DFT results

triclinic VTa₂Nb₂ [No. 2]
functional: HISS
remark: doubtful: this method may have relaxed the cell to another structure than the given one
average DOS within approximately ±0.4 eV of the Fermi level: 0.862 states/eV per atom

rhombohedral GdY₃Ir₆Ga₂ [No. 160]
functional: DFT (PBEsol)
average DOS within approximately ±0.4 eV of the Fermi level: 0.638 states/eV per atom
spin polarisation near the Fermi level: -0.10 %
highest phonon frequency at q = 0 for the cell used in the calculation: 278.7 cm⁻¹
highest spin moment of any atom: 6.966 Bohr magnetons
mixing enthalpy with respect to R3̄m Y₂Ir₃Ga and R3̄m Gd₂Ir₃Ga: 0.570 meV atom⁻¹

Ca4Au4Bi3As [Imm2]
functional: vdW-DF3-opt2
average DOS within approximately ±0.4 eV of the Fermi level: 0.224 states/eV per atom

ScTiGe [P4/nmm]
functional: DFT-LDA
average DOS within approximately ±0.4 eV of the Fermi level: 0.914 states/eV per atom

tetragonal CrNi₄ [No. 87]
functional: LDA (VWN)
average DOS within approximately ±0.4 eV of the Fermi level: 1.347 states/eV per atom

monoclinic BaSr₂LaO₄ [No. 8]
functional: AM05
average DOS within approximately ±0.4 eV of the Fermi level: 0.223 states/eV per atom

4Hb-TaS₂, (112̄0) biaxial strain, ε = -1.5%
functional: r2SCAN meta-GGA
average DOS within approximately ±0.4 eV of the Fermi level: 0.500 states/eV per atom

312 MAX phase Ti₃C₂Ge, (0001) biaxial strain, ε = +0.8%
functional: HSE06 hybrid DFT
average DOS within approximately ±0.4 eV of the Fermi level: 0.259 states/eV per atom

rhombohedral Y₆BiO₁₂ [No. 148], uniaxial strain ε = -1.6% along [0001]
functional: DFT-LDA
average DOS within approximately ±0.4 eV of the Fermi level: 0.575 states/eV per atom

orthorhombic BaMnNiSbAs [No. 20]
functional: r2SCAN meta-GGA
average DOS within approximately ±0.4 eV of the Fermi level: 0.548 states/eV per atom
spin polarisation near the Fermi level: 39.64 %
VRH shear modulus G: 20.78 GPa
modulus of elasticity (Hill average): 54.48 GPa
highest phonon frequency at q = 0 for the cell used in the calculation: 257.2 cm⁻¹
highest spin moment of any atom: 3.759 Bohr magnetons

trigonal Nb₃MoS₅Se₃ [No. 156]
functional: MS-PBEl
average DOS within approximately ±0.4 eV of the Fermi level: 0.535 states/eV per atom

CaPd2SiAs [Fmm2]
functional: OFR2
average DOS within approximately ±0.4 eV of the Fermi level: 0.458 states/eV per atom

orthorhombic LaAg₂Au₂ [No. 71]
functional: DFT (PBEsol)
average DOS within approximately ±0.4 eV of the Fermi level: 0.416 states/eV per atom
VRH shear modulus G: 16.81 GPa
modulus of elasticity (Hill average): 47.76 GPa
highest phonon frequency at q = 0 for the cell used in the calculation: 199.3 cm⁻¹
Voigt-Reuss-Hill Poisson ratio ν_VRH: 0.420
aggregate compressional wave velocity VP: 3.209 km/s

monoclinic Hf₂MoC₃ [No. 12]
functional: BEEF-vdW
average DOS within approximately ±0.4 eV of the Fermi level: 0.250 states/eV per atom

tetragonal Ba₃Eu₃Ca₂Mg₄ [No. 139]
functional: HISS
remark: not the ground state
average DOS within approximately ±0.4 eV of the Fermi level: 0.863 states/eV per atom
spin polarisation near the Fermi level: -3.20 %
highest spin moment of any atom: 7.117 Bohr magnetons

orthorhombic Ca₂AgAuCu₂Si₄ [No. 21]
functional: mBEEF
average DOS within approximately ±0.4 eV of the Fermi level: 0.302 states/eV per atom
mixing enthalpy with respect to I4̄m2 CaAgCuSi₂ and I4̄m2 CaAuCuSi₂: -0.937 meV atom⁻¹

orthorhombic Zr₂Pd₂LiAg [No. 38]
functional: r2SCAN+SOC
average DOS within approximately ±0.4 eV of the Fermi level: 0.476 states/eV per atom

monoclinic In₂CuGa₃O₆ [No. 12]
functional: DFT-LDA
average DOS within approximately ±0.4 eV of the Fermi level: 0.219 states/eV per atom

tetragonal Sr₄Sc₄In₃Ga [No. 107]
functional: optPBE-vdW
average DOS within approximately ±0.4 eV of the Fermi level: 0.810 states/eV per atom

LaCuPt2Zn2 [Cccm]
functional: r2SCAN meta-GGA
average DOS within approximately ±0.4 eV of the Fermi level: 0.407 states/eV per atom
highest phonon frequency at q = 0 for the cell used in the calculation: 264.8 cm⁻¹

tetragonal WMoSi₄ [No. 123]
functional: DFT-LDA
average DOS within approximately ±0.4 eV of the Fermi level: 0.131 states/eV per atom

monoclinic Cd₆SeSTe₄ [No. 5]
functional: optPBE-vdW
average DOS within approximately ±0.4 eV of the Fermi level: 0.119 states/eV per atom

monoclinic Co₂CdGe₂ [No. 12]
functional: DFT-LDA
average DOS within approximately ±0.4 eV of the Fermi level: 0.924 states/eV per atom

Ga3P3Te4Se2 [P-1]
functional: DFT-LDA
average DOS within approximately ±0.4 eV of the Fermi level: 0.351 states/eV per atom

orthorhombic Ba₂Cd₂Au₄ZnAg [No. 21]
functional: LDA (VWN)
average DOS within approximately ±0.4 eV of the Fermi level: 0.411 states/eV per atom

tetragonal HfSc₃Ta₄Ga₄ [No. 107], uniaxial strain ε = -1.5% along [100]
functional: HSE06 hybrid DFT
average DOS within approximately ±0.4 eV of the Fermi level: 0.471 states/eV per atom
energy difference ΔE with respect to the unstrained lattice: 3.913 meV atom⁻¹
uniaxial stress σ (positive in tension): -4.336 GPa

SrCuO2 [Cmcm]
functional: BEEF-vdW
average DOS within approximately ±0.4 eV of the Fermi level: 0.633 states/eV per atom
spin polarisation near the Fermi level: -19.00 %
highest spin moment of any atom: 0.372 Bohr magnetons

monoclinic Pd₃Au₂Sn [No. 10]
functional: DFT (PBEsol)
average DOS within approximately ±0.4 eV of the Fermi level: 0.324 states/eV per atom
highest phonon frequency at q = 0 for the cell used in the calculation: 192.6 cm⁻¹

orthorhombic W₂InGaO₈ [No. 44], under 1.5 GPa
functional: LAK
average DOS within approximately ±0.4 eV of the Fermi level: 0.441 states/eV per atom

Hf3NbRu2 [I-4m2]
functional: r2SCAN meta-GGA
average DOS within approximately ±0.4 eV of the Fermi level: 0.648 states/eV per atom
VRH shear modulus G: 79.66 GPa
modulus of elasticity (Hill average): 206.8 GPa
highest phonon frequency at q = 0 for the cell used in the calculation: 223.5 cm⁻¹
Voigt-Reuss-Hill Poisson ratio ν_VRH: 0.298
aggregate compressional wave velocity VP: 4.656 km/s

cubic Sr₂WAlO₆ [No. 225]
functional: HSE06 hybrid DFT
average DOS within approximately ±0.4 eV of the Fermi level: 0.368 states/eV per atom
highest phonon frequency at q = 0 for the cell used in the calculation: 874.4 cm⁻¹

β-V2N [P-31m]
functional: r2SCAN meta-GGA
average DOS within approximately ±0.4 eV of the Fermi level: 0.576 states/eV per atom
highest phonon frequency at q = 0 for the cell used in the calculation: 672.3 cm⁻¹